SnH3(CH3) + AlH3 → SnH4 + AlH2(CH3) ligand-exchange transition state in the gas phase, via the spin-singlet route; ωB97X-D3(BJ); breaking Sn–C bond length 2.49 Å; Mayer bond order (MBO) of the Sn–C bond being broken 0.46; breaking Al–H bond length 1.67 Å; Mayer bond order (MBO) of the Al–H bond being broken 0.54; length of the developing tin–hydrogen bond 2.00 Å; MBO of the forming Sn–H bond 0.35